First-principles data

| Crystal | Symmetry | System | Theory | Result |
|---|---|---|---|---|
| L12 PtAu3 | Pm-3m | (111) surface | DFT (r2SCAN) | r2SCAN molecular adsorption energy of H₂S -0.92 eV |
| HgMnTeO6 | P312 | (0001) surface, on: cation | r2SCAN+U | E_ads(H₂O) on a metal or metalloid ion -1.09 eV; E_ads(NH₃) on a metal or metalloid ion -1.46 eV; adsorption energy difference (H₂O minus NH₃) at a metal or metalloid cation site 0.37 eV |
| Tb₃IrTe₂ | C2/m | - | DFT (r2SCAN) | enthalpy of formation -1.39 eV atom⁻¹ |
| CrSi₁₁O₂₅ | P1 | - | DFT (r2SCAN) | magnetization M 0.00 μ_B/atom |
| ScZrN₂ | R3̄m | - | DFT (r2SCAN) | electron mean free path–resistivity product λρ_0 10.6 10⁻¹⁶ Ω m²; ρ × λ (best axis) 10.6 10⁻¹⁶ Ω m²; resistivity scaling figure of merit ρ_0 × λ (worst axis) 10.7 10⁻¹⁶ Ω m²; degree of current spin polarization (negative when minority-spin dominated) 0.00 % |
| Ir4SnSb3 | Pmmn | - | DFT (r2SCAN) | compression modulus 177 GPa |
| NiHfW₃O₁₂ | R3̄ | - | hybrid DFT (HSE06) | calculated bandgap 5.27 eV |
| Ca₂Bi₁₂Se₇S₁₄ | R3̄ | - | r2SCAN+rVV10 | modulus of rigidity 15 GPa; Young's modulus 40 GPa |
| Li₃Ta₂VO₆ | Cmcm | - | DFT (r2SCAN) | modulus of rigidity 118 GPa; Young's modulus 289 GPa |
| Sr₁₅LaAcHf₁₅O₄₈ | P1 | - | r2SCAN0 | calculated density 7.73 g/cc; energy relative to the most stable decomposition products 18 meV atom⁻¹ |
| Na8Al6Si6O24S | P23 | - | DFT (r2SCAN) | magnetization M 0.00 μ_B/atom |
| (010)-oriented NiMo₂O₇ surface | P1̄ | - | r2SCAN+U+rVV10 | E_vac − E_VBM 8.42 eV |
| HfTaAl₂ | I4/mmm | - | DFT (r2SCAN) | calculated bandgap 0.00 eV |
| (101)-oriented BaPdGa₆ surface | P4/mmm | - | r2SCAN+rVV10 | work function φ 3.11 eV |
| Rb₃SbTe₄ | I4̄3m | - | r2SCAN+rVV10 | modulus of rigidity 3 GPa; Young's modulus 8 GPa |
| Na2La2Mn2AlO10 | I4/mmm | - | DFT (r2SCAN) | calculated bandgap 0.00 eV |